Calculated properties

When Cl at an interstitial site (Cl_i) in tungsten mononitride in Pm-3m (lowest-energy site, Cl kicks out N and occupies its site, Cl coordinated by 4 W and 8 N, host N displaced off-lattice, Cl referenced to HCl with H2 as by-product) is calculated with r2SCAN+rVV10 on rescaled r2SCAN geometries (remark: not checked against measurements; the lowest interstitial has a host atom off its site, which may take a high barrier to reach; in the undisturbed crystal it would dissolve less, bind to vacancies much more strongly and perhaps move faster), the solution energy without ZPE correction is 3.80 eV and the ZPE-corrected solution energy (ZPE from r2SCAN) is 3.82 eV.
We ran r2SCAN ΔSCF on r2SCAN+rVV10 geometries on a C atom (bonded to 3 H and O) of intact adsorbed SiMe3(OMe) on OH-terminated m-ZrO2(-111) (4.5 bridging OH nm⁻²) (adsorbed at an areal density of 0.75/nm²) (remark: its lab check passed, but had no case like this; a bond of the surface opens) and found that its C 1s core-level binding energy (CLBE, from the surface's pre-adsorption vacuum level, aligned to one measured peak) is 291.17 eV.
We ran HSE06 ΔSCF on r2SCAN+rVV10 geometries on an O atom (in Cl2MoO2; bonded to Mo) of reacted MoO2Cl2 (turned into BrCl2MoO2 (with Br from the slab, on Si)) on 2×1-reconstructed Si(100) slab with both atoms of every dimer singly Br-terminated (adsorbed at an areal density of 0.85/nm²) (remark: not checked against measurements; other products may be lower; less sure, as electrons probably drifted into a level that the hole pulls down) and found that its O 1s XPS chemical shift referenced to the O atom bonded to Mo in the free MoO2Cl2 molecule is -1.70 eV.
When Cl on Se's site next to interstitial H in zinc-blende ZnSe in F-43m (charge 0, C2v symmetry, local vibrational mode: the 3rd highest of 4, a bend or wag of H across its bonds to Zn and Zn) is calculated with DFT-r2SCAN, the mode frequency (harmonic) is 616 cm-1, the harmonic wavenumber for a supercell of 64 lattice sites with single-k-point sampling is 616 cm-1 and the harmonic frequency with the defect's H replaced by D is 440 cm-1.
When a short-circuited TiN(111)/ZrO2(001)/TiN(111) capacitor with a polar Pca2_1 film and Ti-terminated electrodes (abrupt monodomain MFM stack, ferroelectric of 10 cation layers, rs-TiN strained to its lattice, P with respect to cubic fluorite) is calculated with r2SCAN+rVV10 (remark: not checked against measurements; a band edge is near the Fermi level in r2SCAN+rVV10, so carriers may spill into the film), the Pz(mid-film structure) − Pz(cubic fluorite) at zero field is 48.2 μC/cm² and the dielectric displacement at the film centre is 46.7 μC/cm².
When substitutional Sn on the Hf site paired with substitutional S on the O site (Sn_Hf–S_O) in baddeleyite-type hafnia (charge +1, spin 1/2, on the O site with 3 Hf at a mean 2.08 Å, about C1 symmetry, nucleus: Hf with 6 O at 2.03 to 2.23 Å and 1 S at 2.82 Å, 2.82 Å from the atom with the most spin) is calculated with r2SCAN on HSE06 geometries (remark: this charge is never the stable one; the isotropic part lacks core polarization), the Hf-177 isotropic HFCC is 6.84 MHz and the dipolar ¹⁷⁷Hf hyperfine coupling constant T (A∥ = a_iso + 2T) is 4.11 MHz.
When SiH3N(CH3)2 + TiCl4 → SiH2ClN(CH3)2 + TiHCl3 (gas-phase ligand exchange) is calculated with ωB97X-D3(BJ), the R_Si–H (reacting bond in reactant 1) is 1.49 Å, the MBO of the reacting Si–H bond in reactant 1 is 0.95, the first reactant's Hirshfeld charge on silicon is 0.34 e, the r(Ti-Cl) for the reacting bond of reactant 2 is 2.16 Å, the Mayer bond index for the Ti-Cl bond that reacts in the second reactant is 1.20 and the Hirshfeld charge on Ti in the second reactant is 0.42 e.
When an α-In2Se3-type monolayer of AlGaSe2Te with Se-Al-Te-Ga-Se stacking from the bottom (polar initial geometry, 4-coordinated metal lower and 6-coordinated metal upper, then relaxed) is calculated with DFT (LDA) (remark: not checked against measurements; rough, as the gap is nearly or fully closed; the polar form is unstable; another form is lower than the polar one), the vacuum-aligned VBM (upper-side vacuum) is -5.047 eV and the conduction band minimum relative to the top vacuum level is -5.339 eV.
We ran ωB97M-V/SMD//B3LYP-D4 on the reaction intermediate for Si–O bond cleavage by HF2⁻ in the SiGe cluster model SiH(GeH3)2-OH in aqueous solution (3 further explicit waters, etchant at 1 mol/L, associative path; at this point: adduct) and found that its WBI of the Si–O bond to the leaving group is 0.44, its IAO atomic charge at the Si centre is 0.85 e, its IAO charge on the leaving O is -0.81 e and its Wiberg bond order (WBO) of the new silicon–fluorine bond is 0.41.
We ran r2SCAN+rVV10 on O3 adsorbed on the graphite(0001) surface (undissociated, 0.77 molecules/nm²) and found that its shortest nonbonded O···C distance between adsorbate O and surface C is 3.00 Å and its largest-magnitude change in O-O bond length on adsorption (signed) is 0.024 Å.
When a Ga vacancy near the interface of Al2O3 on GaN(0001) (0.8 Å into the GaN from interface 1, the Ga face, (0001), of GaN against Al2O3) is calculated with HISS (remark: one site in one model; the defect moves or rebonds away from this site; includes a wider rearrangement of the stack; the same calculation in HSE06 missed its lab check), the (+4/+3) charge transition level above the VBM of GaN is 0.72 eV, the (+3/+2) charge transition level above the VBM of GaN is 1.89 eV, the (+2/-1) charge transition level above the VBM of GaN is 1.97 eV and the (+2/-2) charge transition level above the VBM of GaN is 2.01 eV.
We ran PBEsol at r2SCAN's lattice on substitutional Mg on the B site paired with substitutional C on the B site (Mg_B–C_B) in c-boron nitride (charge 0, Cs symmetry, atom: the defect's C, with 4 N as neighbours) and found that its Einstein frequency along the stiffest axis (all other atoms fixed) is 1015 cm-1.
When Ar at an interstitial site (Ar_i) in zircon-type hafnium silicate is calculated with DFT-HSE06 (remark: the carriers may be the host's own; a lower state may be missing; the host's gap may be too narrow; this method missed its lab check), the (0/−2) level relative to the valence band maximum is 5.95 eV and the (0/−2) level's depth below the conduction band minimum is 1.29 eV.
We ran DFT-r2SCAN on an O atom (bonded to 2 In and 1 Zn; to 3 In and 1 Zn without the defect; 3.04 Å from the defect) at an O vacancy holding two H (charge 0; as two H on metals; the missing O was bonded to 3 In and 1 Ga; nearest metals Ga at 1.8 Å, In at 2.3 Å, In at 2.4 Å, In at 2.5 Å and In at 3.6 Å) in amorphous In-Ga-Zn oxide (In:Ga:Zn = 10:1:1) (remark: such values missed their lab check; a learned potential made the glass; includes a lasting rearrangement of the glass) and found that its ¹⁷O quadrupole coupling constant (C_Q) is 1.60 MHz and its asymmetry parameter of the nuclear quadrupole interaction is 0.73.
We ran r2SCAN+rVV10 on one triplet O2 molecule in borosilicate glass with four B to 15 Si (modelled as Si30B8O72) (at one cell's lowest site, centred 3.38 Å from the nearest atom of the undisturbed glass, closest contact O to O 3.15 Å) (remark: not checked against measurements; the glass is a bond-switching model; the search can miss sites where the gas takes an electron or reacts) and found that its solution energy (relative to the free gas, negative if bound) is -0.30 eV and its zero-point vibrational energy (ZPVE) correction to the solution energy is 0.01 eV.
We ran DD-r2SCAN on Ge on Y's site in cubic Y2O3 in Ia-3 (on the Y site with 6 O neighbours at a mean 2.28 Å, net spin 0 μB at charge +1 and 1 μB at charge 0) (remark: one charge is never the lowest (negative U); from an extrapolated curve; such values missed their lab check) and found that its Franck–Condon shift dFC in charge state 0, from the geometry of charge state +1 is 2.04 eV.
When wurtzite ZnS with Cd on 41.7% of the cation sites (stress-free, one quasi-random Zn28Cd20S48 cell, lowest unconstrained path found for polarization reversal in 48 formula units) is calculated with r2SCAN+rVV10, the volume per cation at the transition state is 44.26 Å^3, the c/a ratio at the transition state is 1.644 and the calculated bandgap energy (at the transition state) is 2.14 eV.
We ran LC-ωPBE-D3(BJ)/SMD//B3LYP-D4 on the rupture of the Si–N linkage of Si(NH2)F2-NHSiH3, a molecular model of silicon nitride, by F⁻ together with NH4⁺ in aqueous medium (3 additional explicit water molecules, 1 M preassociated etchant, associative pathway) (remark: this method missed its lab check; probably overstates the barrier, as another protonated group would leave first; ωB97M-V's Si-N barriers are far below those from measured etch rates) and found that its free energy of activation ΔG_act (25 °C, max. rise from reactants or any prior minimum) is 33.3 kJ/mol and its log₁₀(k_TST/s⁻¹) per bond (25 °C, [preassociated etchant] = 1 M) is 7.0.
We ran r2SCAN ΔSCF on a Ga atom (with a share of the trapped electrons; neighbours O at 1.90, 1.91 and 1.93 Å; nearest metal In at 2.68 Å; 3.85 Å from the defect) at interstitial H (charge -1; as a hydroxyl; nearest metals Ga at 2.5 Å, In at 2.7 Å, In at 2.8 Å, In at 3.2 Å and Ga at 3.2 Å) in amorphous In-Ga-Zn oxide (In:Ga:Zn = 1:4:1) (remark: not checked against measurements; a learned potential made the glass; metals trap two of the electrons, and in HSE06 such forms are almost never as stable as charge +1; without the cell's charged background, about 0.2 eV higher per unit of positive charge) and found that its XPS chemical shift ΔEb of the Ga 2p level relative to its mean in the defect-free film is -1.12 eV.
We ran DFT-r2SCAN on a Ga atom (bonded to 5 O; 3.40 Å from the defect) at an O vacancy (charge +2; the missing O was bonded to 2 In, 1 Ga and 1 Zn; nearest metals In at 2.3 Å, Zn at 2.3 Å, In at 2.9 Å, Ga at 2.9 Å and Ga at 3.4 Å) in amorphous indium gallium zinc oxide with an atomic ratio of In:Ga:Zn = 2:3:1 (remark: such values missed their lab check; a learned potential made the glass) and found that its NQCC C_Q for Ga-71 is -12.2 MHz and its asymmetry parameter of the nuclear quadrupole interaction is 0.58.
When an O vacancy paired with substitutional Ta on the Hf site (V_O–Ta_Hf) in HZO in Pc (-3 charge state, polar o-phase, Hf and Zr ordered on alternate (001) planes, O site with O–Zr = 2.04–2.16 Å (×2) and O–Hf = 2.13 Å (×1)) is calculated with DFT-r2SCAN, the Bader charge of one O atom 2.2 Å from the defect center is -1.35 e, the Bader charge of one Zr atom 2.3 Å from the defect center is 2.04 e, the q_Bader(O) averaged over 3 atoms 2.4 Å from the defect center is -1.34 e, the Bader charge of one Zr atom 2.5 Å from the defect center is 2.21 e, the Bader charge of one O atom 2.5 Å from the defect center is -1.31 e and the Bader charge of one Hf atom 3.0 Å from the defect center is 2.49 e.
We ran PBEsol + non-self-consistent spin-orbit coupling on rescaled r2SCAN geometries on a freestanding 3.95-nm-thick (111)-oriented thin film of rhodium metal in Fm-3m (number of atomic layers N = 18) (remark: functionals differ widely on its moments) and found that its Fermi-level DOS per atom is 1.31 states/(eV atom).
We ran HISS on Zn on In's site next to a vacancy of In in bixbyite In2O3 in Ia-3 (on the In site with 6 O neighbours at a mean 2.18 Å and the In site with 6 O neighbours at a mean 2.19 Å, net spin 0 μB at charge -2 and 1 μB at charge -3, in a metastable form at charge -2) (remark: one charge is never the lowest (negative U); a lower electronic state was found; the pair isn't bound at some charges; one vibration describes it poorly; from an extrapolated curve; such barriers missed their lab check, and real ones can be far lower) and found that its Marcus activation energy for electron capture by the defect in charge state -2 is 0.72 eV.
When substitutional N on the O site (N_O) in zircon (ZrSiO4) (overall spin moment 2 μB when the defect charge is +3, 1 μB when it is +2, metastable arrangement when it is +2) is calculated with DFT-HSE06 (remark: one charge is never the lowest (negative U); the same atoms are lower as another defect; such values missed their lab check), the Franck–Condon shift dFC in charge state +3, from the geometry of charge state +2 is 1.58 eV, the HR factor, q = +3, starting at the q = +2 geometry is 50, the effective vibrational energy ħΩ of the charge +3 state along the +3/+2 configuration coordinate is 27 meV, the Franck–Condon shift dFC in charge state +2, from the geometry of charge state +3 is 1.89 eV, the HR factor, q = +2, starting at the q = +3 geometry is 42 and the effective vibrational energy ħΩ of the charge +2 state along the +3/+2 configuration coordinate is 41 meV.